Simulation summary

| Crystal | Theory | Result |
|---|---|---|
| tetragonal ZnGeP₂ (110) on a tetragonal CuAlSe₂ (110) substrate | r2SCAN+rVV10 | interfacial work of separation 1.58 J/m²; minimum atom–atom separation across the interface 2.21 Å; interface dipole Δ 0.09 eV |
| monoclinic Pt₆Si₅ (001) on an A15 W (111) substrate | r2SCAN+rVV10 | interfacial work of separation 5.48 J/m²; closest atomic contact across the interface 2.49 Å; work function of Pt₆Si₅ minus that of W 0.78 eV |